α-cristobalite SiO2(101) surface with 4.9 single silanol groups per nm², band of the Si-O stretch of O bonded to Ru and Si (one mode per cell) at the reacting site after the step O-H* + RuCpEt(CO)2 → O-Ru(C5H5)(CO)2* + C2H6, 1.6 nm² per periodic cell
functional: DFT-PBEsol
remark: not checked against measurements; the product may have lower forms
IR intensity per cell with the field normal to the surface: 330 km/mol